DFT results

When rock-salt PbSe in Fm-3m is calculated with PBEsol, the Poisson's ratio (Hill average) is 0.263, the longitudinal speed of sound in a polycrystal is 3.328 km/s, the transverse speed of sound in a polycrystal is 1.886 km/s and the elastic Debye temperature is 203.2 K. When PbSe (Fm-3m) is measured, the Poisson's ratio is 0.29 (300 K, ultrasonic pulse-echo), the longitudinal speed of sound is 3220 m/s (NaCl type), the transverse speed of sound is 1760 m/s (NaCl type) and the Debye temperature is 138 K (cubic, single crystal).
We ran LDA on C in Fd-3m and found that its Poisson's ratio (Hill average) is 0.082, its Vickers hardness (empirical estimate) is 81.51 GPa, its longitudinal speed of sound in a polycrystal is 18.14 km/s, its transverse speed of sound in a polycrystal is 12.24 km/s and its elastic Debye temperature is 2248 K. As measured, it has a Poisson's ratio of 0.07 (diamond, CVD), a Knoop hardness of 8000 kgf/mm² (diamond, natural), a longitudinal speed of sound of 18 km/s (diamond, 293 K), a transverse speed of sound of 12.3 km/s (diamond, derived from measured elastic constants) and a Debye temperature of 1840 K (diamond, measured at about half the Debye temperature).
When diamond cubic Si in Fd-3m is calculated with PBEsol, the Poisson's ratio (Hill average) is 0.230, the Vickers hardness (empirical estimate) is 9.316 GPa, the longitudinal speed of sound in a polycrystal is 8.700 km/s, the transverse speed of sound in a polycrystal is 5.150 km/s and the elastic Debye temperature is 625.2 K. Experiment gives Si (Fd-3m) a Poisson's ratio of 0.23 (polycrystal), a microindentation hardness of 11.27 GPa, a longitudinal speed of sound of 8.4 km/s (298 K), a transverse speed of sound of 5.35 km/s (298 K, isotropic average from elastic moduli) and a Debye temperature of 645 K (single crystal, 280 K).
When BaHF in F-43m is calculated with LDA, the Poisson's ratio (Hill average) is 0.292, the longitudinal speed of sound in a polycrystal is 4.286 km/s, the transverse speed of sound in a polycrystal is 2.321 km/s and the elastic Debye temperature is 289.3 K.
We ran PBEsol on half-Heusler GdNiSb and found that its Poisson's ratio (Hill average) is 0.253, its longitudinal speed of sound in a polycrystal is 4.418 km/s, its transverse speed of sound in a polycrystal is 2.541 km/s and its elastic Debye temperature is 304.9 K.
We ran r²SCAN on Ag in Fm-3m and found that its Poisson's ratio (Hill average) is 0.368, its longitudinal speed of sound in a polycrystal is 3.752 km/s, its transverse speed of sound in a polycrystal is 1.714 km/s and its elastic Debye temperature is 222.4 K. Measurements on it find a Poisson's ratio of 0.37 (fcc, 298 K), a longitudinal speed of sound of 3.78 km/s, a transverse speed of sound of 1.69 km/s (fcc) and a Debye temperature of 225 K (bulk).
When BaCaTi2O6 in Fm-3m (on the lattice of BaSrTi2O6) is calculated with PBEsol, the Poisson's ratio (Hill average) is 0.237, the longitudinal speed of sound in a polycrystal is 7.940 km/s, the transverse speed of sound in a polycrystal is 4.663 km/s and the elastic Debye temperature is 669.1 K.
When NaCl-type BaS is calculated with PBE, the Poisson's ratio (Hill average) is 0.250, the longitudinal speed of sound in a polycrystal is 4.223 km/s, the transverse speed of sound in a polycrystal is 2.438 km/s and the elastic Debye temperature is 249.6 K.
We ran PBE on OsO3 in Pm-3m and found that its Poisson's ratio (Hill average) is 0.285, its longitudinal speed of sound in a polycrystal is 7.250 km/s, its transverse speed of sound in a polycrystal is 3.974 km/s and its elastic Debye temperature is 554.7 K.
When sylvite (KCl) is calculated with PBE, the Poisson's ratio (Hill average) is 0.261, the longitudinal speed of sound in a polycrystal is 3.876 km/s, the transverse speed of sound in a polycrystal is 2.203 km/s and the elastic Debye temperature is 228.6 K. Experimentally, it has a Poisson's ratio of 0.27 (sylvite, isotropic polycrystal average), a longitudinal speed of sound of 3.929 km/s (rock salt, single crystal, 298 K, Hill average of single-crystal elastic constants, ultrasonic pulse), a transverse speed of sound of 2.182 km/s (rock salt, 298 K, Hill average from single-crystal elastic constants, ultrasonic pulse) and a Debye temperature of 235 K (limit as T approaches 0 K).
We ran optB88-vdW on Cs2NaBiF6 in Fm-3m and found that its Poisson's ratio (Hill average) is 0.273, its longitudinal speed of sound in a polycrystal is 3.755 km/s, its transverse speed of sound in a polycrystal is 2.097 km/s and its elastic Debye temperature is 258.9 K.